Ni₂Al₃ (space group No. 164), Cl at an interstitial site (Clᵢ), most stable site, Cl next to 4 Al, host Ni displaced off the lattice sites, Cl taken from Cl2 gas
functional: r2SCAN
remark: not checked against measurements; the lowest interstitial has a host atom off its site, which may take a high barrier to reach; in the undisturbed crystal it would dissolve less, bind to vacancies much more strongly and perhaps move faster
energy of solution ΔE_sol (ZPE not included): 1.99 eV
solution energy E_sol including zero-point energy: 2.02 eV

ordinary C–C bond in the vicinity of the interface of SiO₂ with the polar surfaces of 4H-SiC (model 4), 1.1 Å into the 4H-SiC from interface 1, the Si face, (0001), of 4H-SiC against SiO2, total charge 0, reaction: C-C + H2S → C-SH + H-C
functional: HISS
remark: one path at one site in one model; an end point may not be fully relaxed; not checked against measurements
formation energy of the initial state from the neutral site and gas-phase H₂S: 1.55 eV

short-circuited Au(001)/PbZr₀.₅Ti₀.₅O₃(001)/Au(001) capacitor with a tetragonal P4mm film, 16 cation planes thick, ending in (Zr,Ti)O2 below and PbO above, ordered alloy, fcc Au strained to fit the film, abrupt single-domain model, polarized toward the top interface, planes counted from the interface that the polarization points away from
functional: r2SCAN+rVV10
remark: not checked against measurements
DOS(EF) of cation plane 7: 1.3e-06 per eV per cation
DOS(EF) of cation plane 8: 7.4e-08 per eV per cation
DOS(EF) of cation plane 9: 6.4e-07 per eV per cation
DOS(EF) of cation plane 10: 4.4e-07 per eV per cation
DOS(EF) of cation plane 11: 1e-05 per eV per cation
DOS(EF) of cation plane 12: 2.2e-05 per eV per cation

OsAl (space group No. 221), Ru on the Al site (Ru(Al))
functional: r2SCAN
Bader charge on Ru: 0.23 e
magnetic moment on the Ru atom: 1.45 Bohr magnetons
relaxation volume ΔV_rel: 2.5 Å^3
shortest Ru-Os interatomic distance: 2.61 Å
shortest Ru-Al interatomic distance: 3.00 Å

AlH(CH₃)₂ on Al/Ni-terminated NiAl(110) with preadsorbed acac (2.4 nm⁻²), 1.64 nm² cell, acac: acetylacetonate
functional: RPBE//rev-vdW-DF2
remark: the same calculation in rev-vdW-DF2 missed its lab check on clean surfaces; an adsorbed state may be short-lived
adsorption energy E_ads (negative = bound): -0.34 eV

As-on-Al substitution close to the Al₂O₃/In₀.₅Ga₀.₅As(001) interface, In₀.₅Ga₀.₅As cation-terminated, 5.8 Å into the amorphous Al2O3 from interface 1, the upper cation-terminated (001) face of In0.5Ga0.5As against Al2O3, at a site bonded to 5 O
functional: TASK
remark: one site in one model; includes a wider rearrangement of the stack; not converged with the cell's size; the same calculation in HSE06 missed its lab check
Hubbard U of the defect level, U_eff, with q = +1 as the middle charge state: -2.58 eV

monoclinic ZrO2 (space group P21/c), Hf on Zr's site next to La on Zr's site, charge 0, spin 1/2, about C1 symmetry, nucleus: Zr with 7 O at 2.03 to 2.33 Å, 3.9 Å from the atom with the most spin
functional: HSE06
remark: a lower, rearranged state exists; the isotropic part is numerically unsure by about 3 MHz; the isotropic part lacks core polarization
a_iso(⁹¹Zr): -5.05 MHz

H-transfer step from adsorbed AlH₃ to the Pt(111) surface, AlH₃* → AlH₂* + H*
functional: rev-vdW-DF2
remark: this method puts whole depositions too far uphill; a bond is so stretched that an adsorbate may be little more than its pieces
ΔE of reaction with adsorbates at infinite separation: -0.33 eV

monoclinic hafnium oxide, Nb-Ca pair (Nb(Hf)–Ca(Hf)), charge 0, spin 1/2, about C1 symmetry, nucleus: Nb with 7 O at 1.86 to 2.32 Å, part of the defect, 3.73 Å from the atom with the most spin
functional: PBEsol on HSE06 geometries
remark: not checked against measurements; this charge is never the stable one
⁹³Nb quadrupolar coupling constant (CQ): -70.7 MHz

wurtzite aluminum nitride, N-Hf pair (Nᵢ–Hf(Al)), charge 0, atom: N with 1 N at 1.49 Å, 2 Al at 1.78 to 1.90 Å and 1 Hf at 2.06 Å, part of the defect
functional: HSE06 ΔSCF on r2SCAN geometries
remark: such values missed their lab check
N 1s core-electron binding energy shift (ΔCEBE) relative to the pristine lattice: 0.20 eV

(101) facet of SiO₂ in the α-cristobalite phase capped with 4.9 OCH₃ per nm², surface C atom (bonded to 3 H, and to N of the adsorbate; 0.5 Å above the adsorbate-free surface's top heavy atom) beside reacted aniline (split into C7H9N (with CH3 from the slab, with no bond to the surface) and H (on O)), coverage 0.61 per nm²
functional: r2SCAN ΔSCF on r2SCAN+rVV10 geometries
remark: its lab check passed, but had no case like this; other products may be lower
binding energy Eb of the carbon 1s level with respect to the vacuum level of the surface without adsorbates (calibrated to one measured line): 290.43 eV

zinc blende GaN with Be on 4.17% of the cation sites and Ti on 4.17% of the cation sites, stress-free, one quasi-random Ga44Be2Ti2N48 cell
functional: r2SCAN
remark: the same calculation in HSE06 missed its lab check
computed bandgap energy (counting any defect levels): 2.34 eV